DFT results

triclinic H1 K1 N3 (P1, #1); HSE06; volume: 17.5 Å³/atom
hexagonal Ru1 Si1 V1 (P63/mmc, #194); r²SCAN; largest atomic moment: 0.74 μB; magnetisation: 0.00 T; size of the spin polarisation at Fermi level: 0.00 %; lead of parallel spins over the best other order: -16 meV per magnetic atom
cubic Cu1 H6 Li2 Pd1 (Fm-3m, #225); PBEsol; energy of formation: -0.24 eV/atom
trigonal Cu1 K1 Lu2 O4 (P-3m1, #164); r²SCAN; net moment: 0.00 μB/atom
marcasite-type RuTe2, (101) slab; r²SCAN; surface energy: 0.74 J/m2
zinc-blende GeSi (F-43m); r²SCAN; volume: 21.3 Å³/atom
tetragonal Mg1 O4 Si1 V1 (P4122, #91); r2SCAN+U; volume: 9.7 Å³/atom
Zr3Nb2 (R-3m); r²SCAN; bulk modulus: 111 GPa